Computed values

orthorhombic IrMoP [Pnma] by r2SCAN meta-GGA => volume per atom 13.8 Å³/atom
orthorhombic CuMnTe3Y [Cmcm] by r2SCAN+rVV10 => a-axis electron effective mass 0.21 m_0, effective electron mass in the c direction 3.3 m_0, electron m* (∥ b) 5.1 m_0
Y2MgTe4 [C2/m] by r2SCAN+rVV10 => mean Y Bader volume 16.3 Å³, mean Mg Bader volume 6.8 Å³, mean Te Bader volume 46.1 Å³
Ni2VGa [I4/mmm] by r2SCAN meta-GGA => maximum spin moment within an atomic sphere 1.07 μ_B
hexagonal PdScSn [P-62m] by r2SCAN meta-GGA => G-modulus 52.7 GPa, E-modulus 137 GPa, Poisson's ratio 0.30, calculated density 7.69 g cm⁻³, bulk modulus 112 GPa, universal anisotropy index (5G_V/GR + KV/KR − 6) 0.41
triclinic C17H14CuN3S [P-1] by r2SCAN+rVV10 shifted to the HSE06 gap => RI (long-wavelength limit) 1.94, ion-clamped dielectric constant 3.76, refractive index at 589 nm 2.13, Δn(λ → ∞) 0.386, birefringence at 589 nm 0.565, direct absorption edge (α = 1 μm⁻¹) 2.16 eV
tetragonal F8IK2Rb [I-4m2] by r2SCAN meta-GGA => ΔE_hull 41 meV atom⁻¹, cohesive energy 3.22 eV/atom, calculated density 3.53 g cm⁻³, formation energy with SOC -2.318 eV/atom
tetragonal AlMg4Sn [P4/mmm] by r2SCAN meta-GGA => hyperbolic spectral bandwidth Δ(ħω) 0.00 eV, mean interband ε″ (800–2500 nm) 7.1
rhombohedral Ag3Cl8MnNa3 [R-3m] by r2SCAN+U => calculated min. direct gap 3.36 eV
rhombohedral As3CSc8Te4 [R-3m] by r2SCAN meta-GGA => ε1 at 633 nm 7.8, dielectric loss factor ε″ at 633 nm wavelength 9.2
tetragonal Cu2NiPS4 [I-4] by r2SCAN meta-GGA => electron effective mass in the ab plane 4.9 m_0, effective electron mass in the c direction 1.8 m_0
MoSi2-type Zr2Pd [I4/mmm] by r2SCAN meta-GGA => main component Vzz of the EFG tensor at Zr 3.58 ×10²¹ V/m², η of the EFG at Zr 0.00, magnitude of the Zr quadrupole coupling constant 15.2 MHz, highest Zr NQR frequency 4.56 MHz
rhombohedral Ir3Np2Zn [R-3m] by r2SCAN meta-GGA => nearest-neighbour bond length d(Ir–Zn) 2.58 angstrom, nearest-neighbour bond length d(Np–Ir) 2.98 angstrom
orthorhombic FeO6Y3 [Cmc21] by r2SCAN+U shifted to the HSE06 gap => RI (long-wavelength limit) 1.96, ion-clamped dielectric constant 3.84, refractive index at 589 nm 2.00, Δn(λ → ∞) 0.040, birefringence at 589 nm 0.044, reciprocal dispersive power 35
orthorhombic Ba2Bi2Y [Ibam] by r2SCAN+rVV10 => N(EF) 0.39 per eV per atom
KLaO2 [R-3m] by r2SCAN meta-GGA => mean K Bader volume 20.1 Å³, mean La Bader volume 19.4 Å³, mean O Bader volume 17.4 Å³